Q: What does r2SCAN+U give for NiFe2V3(PO4)6 (P1)?
A: The distance to the next valence band of its spin is 0.54 eV and the distance to the valence top of the other spin is 0.47 eV.

Task: estimate the r2SCAN result for CaAgGe2O6 (C2/c).
Answer: distance to the next valence band of its spin 0.00 eV

Task: estimate the r2SCAN+rVV10 result for UBa2Cs3S6 (C2/m).
Answer: distance to the next valence band of its spin 0.54 eV and distance to the valence top of the other spin 0.60 eV

Q: What does r2SCAN give for HgCu2Ra2Tl2O8 (I4mm)?
A: The distance to the next valence band of its spin is 0.02 eV.

Q: What does r2SCAN+U give for Mn2V3WP6O24 (P1)?
A: The distance to the next valence band of its spin is 0.02 eV.

Q: What does r2SCAN+rVV10 give for Ag14Mn2Te9 (P-1)?
A: The distance to the next valence band of its spin is 0.02 eV.

Task: estimate the r2SCAN+U result for MnLi2F5 (C2/c).
Answer: distance to the next valence band of its spin 0.00 eV

Q: What does r2SCAN give for Eu3RbF10 (Fm-3m)?
A: The distance to the next valence band of its spin is 0.00 eV and the distance to the valence top of the other spin is 1.27 eV.

Task: estimate the r2SCAN+U result for PdFe2MgO6 (R3).
Answer: distance to the next valence band of its spin 0.00 eV

Task: estimate the r2SCAN+rVV10 result for PuBaCsCl6 (P-31c).
Answer: distance to the next valence band of its spin 0.00 eV and distance to the valence top of the other spin 2.64 eV

Q: What does r2SCAN+rVV10 give for OsNaBr5 (C2/c)?
A: The distance to the next valence band of its spin is 0.00 eV.

Q: What does r2SCAN+rVV10 give for TaRb2Cl6 (I4/mmm)?
A: The distance to the next valence band of its spin is 2.99 eV.

Task: estimate the r2SCAN result for NiCm6Si2S14 (P3).
Answer: distance to the next valence band of its spin 0.00 eV

Q: What does r2SCAN give for PaCr2LiO8 (I-4m2)?
A: The distance to the next valence band of its spin is 0.00 eV.

Task: estimate the r2SCAN result for PdLi2NaCl6 (P1).
Answer: distance to the next valence band of its spin 0.84 eV and distance to the valence top of the other spin 0.84 eV

Task: estimate the r2SCAN+U result for NiTl2Li3O6 (C2/m).
Answer: distance to the next valence band of its spin 0.50 eV

Q: What does r2SCAN+U give for Ru2NiBa3O9 (P-3m1)?
A: The distance to the next valence band of its spin is 0.00 eV.

Task: estimate the r2SCAN+U result for FeCaNa2O4 (I-4).
Answer: distance to the next valence band of its spin 0.00 eV

Task: estimate the r2SCAN+U result for CrAsO4 (Cmmm).
Answer: distance to the next valence band of its spin 0.60 eV

Q: What does r2SCAN give for Cu9La20O40 (P-1)?
A: The distance to the next valence band of its spin is 0.00 eV.

Q: What does r2SCAN+rVV10 give for KCuSbBr6 (C2)?
A: The distance to the next valence band of its spin is 0.05 eV.

Task: estimate the r2SCAN result for AgAsF7 (Imma).
Answer: distance to the next valence band of its spin 0.10 eV

Task: estimate the r2SCAN+U+rVV10 result for CoP2F12 (P-1).
Answer: distance to the next valence band of its spin 0.00 eV

Q: What does r2SCAN+U give for Rb2InMoF6 (Fm-3m)?
A: The distance to the next valence band of its spin is 0.27 eV.